Simulation summary

- BeGa2Se4 (I-42m): r2SCAN+rVV10 net magnetization 0.00 Bohr magnetons per atom
- LiMnPO4 (Pnma), interstitial H: r2SCAN+U binding energy (BE) of one additional H atom -2.05 eV, excess volume of the cell with one added H atom over the pristine cell 2.5 Å³, Δμ$_{tot}$ of the cell upon incorporation of a single H atom 1 μ_B